[HSE06@PBE] monoclinic Si2GeN4 in P21/m, No. 11, under uniaxial strain of +1% in the [010] direction: calculated energy gap = 5.10 eV
[GW (G₀W₀@PBE)] hexagonal NaLiS in P63/mmc, No. 194: calculated E_g (direct) = 4.771 eV
[HSE06@PBE] CaSrHfZrO6 in F-43m: calculated energy gap = 5.40 eV
[PBEsol0] TiAsCl in P3m1, +0.5% biaxial strain in the (0001) plane: calculated energy gap = 1.91 eV
[PET-OMat-S (machine-learned potential)] orthorhombic ZrVSi2 in Cmmm, No. 65: lowest optical phonon frequency at Γ (imaginary shown as negative) = -41.64 cm-1
[PBE+D3(BJ)] Ba2AgSb in Fm-3m, +0.5% biaxial strain in the (110) plane (remark: without LO-TO splitting): highest phonon wavenumber at q = 0 (without LO–TO splitting) = 97 cm-1
[HSEsol] GeSc2TiO6 in R3: calculated E_g (direct) = 2.745 eV
[DFT (PBE)] tetragonal Ba2ZrNbO6 in P4/mmm, No. 123, initial space group P4/mmm: ΔE_f = -3.05 eV/atom
[DFT (PBE)] Ru3IrCo3 in P3m1, -3% uniaxial strain along [0001], other dimensions held: calculated energy gap = 0.00 eV
[DFT (r2SCAN)] GaTe, free-standing 2D crystal, +1% in-plane biaxial strain: electron affinity (EA) = 3.48 eV
[MACE-MPA-0 (machine-learned potential)] trigonal MgCuO2 in P3m1, No. 156: compression modulus = 124 GPa
[WC] SnTaVS6, free-standing 2D crystal: net spin moment = 0.12 μB/atom